{"compound": "AlN (aluminum nitride)", "system": "Zn–Si complex (Zn_Al–Si_Al), charge +1, spin 1/2, about C1 symmetry, nucleus: Al with 4 N at 1.87 to 1.90 Å, 1.9 Å from the atom with the most spin", "method": "hybrid DFT (HSE06)", "remark": "the isotropic part lacks core polarization", "isotropic hyperfine parameter a for ²⁷Al [MHz]": -23.6, "²⁷Al anisotropic hyperfine constant b (A∥ = a + 2b) [MHz]": 0.99}
{"compound": "corundum (Al₂O₃)", "system": "Mo replacing Al, charge -1, spin 1, about C3 symmetry, nucleus: Al with 6 O at 1.80 to 1.99 Å, 3.49 Å from the atom with the most spin, mean of 3 alike", "method": "hybrid DFT (HSE06)", "remark": "the isotropic part lacks core polarization", "isotropic hyperfine parameter a for ²⁷Al [MHz]": 8.57, "²⁷Al anisotropic hyperfine constant b (A∥ = a + 2b) [MHz]": 0.74}